| formula | case | method | remark | result |
|---|---|---|---|---|
| SnO2 (P42/mnm) with Bi on 2.08% of the Sn sites (5.7×10²⁰ cm⁻³) | periodic array of neutral dopants, at the undoped r2SCAN lattice, no spin-orbit coupling | TASK on r²SCAN geometries | not checked against measurements | change in VBM energy due to doping, with the host atom cores as reference -0.007 eV; unfolded spectral weight of the valence band maximum 99 %; Bi-projected weight of the valence-band edge 0.0 %; E_v(minority spin) − E_v(majority spin) 0.014 eV |
| 3C-SiC (F-43m) with Sn on 3.7% of the Si sites (1.8×10²¹ cm⁻³) | periodic array of neutral dopants, at the undoped r2SCAN lattice, no spin-orbit coupling | TASK on r²SCAN geometries | not checked against measurements | change in VBM energy due to doping, with the host atom cores as reference 0.061 eV; unfolded spectral weight of the valence band maximum 88 %; Sn-projected weight of the valence-band edge 5.3 %; CBM shift upon doping, with host-core alignment 0.018 eV; CBM spectral weight 98 %; Sn character of the CBM 4.9 % |
| InAs:P (F-43m, [P] = 1.1×10²¹ cm⁻³, 6.25% of the As sublattice) | periodically repeated neutral impurity, at the pure host's r2SCAN+rVV10 lattice constants, SOC not included | LAK on r²SCAN geometries | not checked against measurements | change in VBM energy due to doping, with the host atom cores as reference -0.023 eV; unfolded spectral weight of the valence band maximum 99 %; P-projected weight of the valence-band edge 3.9 %; CBM shift upon doping, with host-core alignment -0.003 eV; CBM spectral weight 100 %; P character of the CBM 3.0 % |
| heavily doped SiGe (F-43m) with 3.12% substitution of Si by Tl ([Tl] = 7.3×10²⁰ cm⁻³) | ordered alloy, periodically repeated neutral dopants, lattice constants fixed at the undoped r2SCAN values, no SOC | TASK on r²SCAN geometries | not checked against measurements | change in VBM energy due to doping, with the host atom cores as reference 0.223 eV; unfolded spectral weight of the valence band maximum 84 %; Tl-projected weight of the valence-band edge 6.5 %; CBM shift upon doping, with host-core alignment 0.053 eV; CBM spectral weight 97 %; Tl character of the CBM 1.1 % |
| Ge (Fd-3m) with B on 3.12% of the Ge sites (1.4×10²¹ cm⁻³) | periodic array of neutral dopants, at the undoped r2SCAN lattice, no spin-orbit coupling, conduction band edge taken at L | TASK on r²SCAN geometries | not checked against measurements | change in VBM energy due to doping, with the host atom cores as reference 0.108 eV; unfolded spectral weight of the valence band maximum 98 %; B-projected weight of the valence-band edge 2.6 %; CBM shift upon doping, with host-core alignment 0.029 eV; CBM spectral weight 96 %; B character of the CBM 2.2 % |
| GaAs:Ge (F-43m, [Ge] = 1.4×10²¹ cm⁻³, 6.25% of the As sublattice) | periodically repeated neutral dopants, lattice constants fixed at the undoped r2SCAN values, no SOC | TASK on r²SCAN geometries | not checked against measurements | change in VBM energy due to doping, with the host atom cores as reference 0.239 eV; unfolded spectral weight of the valence band maximum 93 %; Ge-projected weight of the valence-band edge 9.8 %; CBM shift upon doping, with host-core alignment 0.177 eV; CBM spectral weight 97 %; Ge character of the CBM 2.3 % |
| heavily molybdenum-doped ZnO (P63mc, 2.78% of the zinc replaced, 1.2×10²¹ dopant atoms/cm³) | ordered doping, neutral 3m-symmetry centers, lattice parameters constrained to undoped r2SCAN values, excluding spin-orbit coupling | TASK on r²SCAN geometries | not checked against measurements; dopant states pin the Fermi level, so the carrier count is an estimate | change in VBM energy due to doping, with the host atom cores as reference -0.011 eV; unfolded spectral weight of the valence band maximum 81 %; Mo-projected weight of the valence-band edge 0.2 %; E_v(minority spin) − E_v(majority spin) 0.005 eV; CBM shift upon doping, with host-core alignment -0.101 eV; CBM spectral weight 97 % |
| β-Ga2O3 (space group C2/m) doped with 1.6×10²¹ cm⁻³ Zr (4.17% substitution on the Ga sublattice) | neutral dopant in a periodic supercell, site coordinated by 6 O, undoped r2SCAN lattice parameters, C_s site symmetry, without SOC | r2SCAN | not checked against measurements | change in VBM energy due to doping, with the host atom cores as reference -0.068 eV; unfolded spectral weight of the valence band maximum 94 %; Zr-projected weight of the valence-band edge 0.0 %; CBM shift upon doping, with host-core alignment 0.063 eV; CBM spectral weight 95 %; Zr character of the CBM 0.9 % |
| In2O3 (Ia-3) doped with scandium to 9.5×10²⁰ cm⁻³ (3.12% of the indium sites) | periodic neutral impurity centers of point group 2, first coordination shell of 6 O, pristine r2SCAN lattice vectors, non-SOC calculation | TASK on r²SCAN geometries | not checked against measurements; another form is close in energy, and other methods may prefer it | change in VBM energy due to doping, with the host atom cores as reference -0.003 eV; unfolded spectral weight of the valence band maximum 96 %; Sc-projected weight of the valence-band edge 0.1 %; CBM shift upon doping, with host-core alignment 0.093 eV; CBM spectral weight 98 %; Sc character of the CBM 0.5 % |
| β-Ga2O3 (C2/m) with Ti on 4.17% of the Ga sites (1.6×10²¹ cm⁻³) | periodic array of neutral dopants, site beside 6 O, at the undoped r2SCAN lattice, site symmetry m, no spin-orbit coupling | HSE06 on r²SCAN geometries | not checked against measurements | change in VBM energy due to doping, with the host atom cores as reference -0.008 eV; unfolded spectral weight of the valence band maximum 99 %; Ti-projected weight of the valence-band edge 0.1 %; E_v(minority spin) − E_v(majority spin) -0.003 eV; CBM shift upon doping, with host-core alignment 0.131 eV; CBM spectral weight 97 % |
| heavily doped GaAs (F-43m) with 3.7% substitution of Ga by Cd ([Cd] = 8.1×10²⁰ cm⁻³) | periodically repeated neutral dopants, lattice constants fixed at the undoped r2SCAN values, no SOC | HSE06 on r²SCAN geometries | not checked against measurements | change in VBM energy due to doping, with the host atom cores as reference 0.180 eV; unfolded spectral weight of the valence band maximum 88 %; Cd-projected weight of the valence-band edge 4.3 %; CBM shift upon doping, with host-core alignment 0.054 eV; CBM spectral weight 95 %; Cd character of the CBM 0.3 % |
| 2H-MoSe2 (P63/mmc) with P on 1.56% of the Se sites (5.0×10²⁰ cm⁻³) | bulk layered crystal, periodic array of neutral dopants, at the undoped r2SCAN+rVV10 lattice, no spin-orbit coupling | LAK on r²SCAN+rVV10 geometries | not checked against measurements | change in VBM energy due to doping, with the host atom cores as reference 0.087 eV; unfolded spectral weight of the valence band maximum 91 %; P-projected weight of the valence-band edge 3.6 %; E_v(minority spin) − E_v(majority spin) 0.015 eV; CBM shift upon doping, with host-core alignment 0.024 eV; CBM spectral weight 99 % |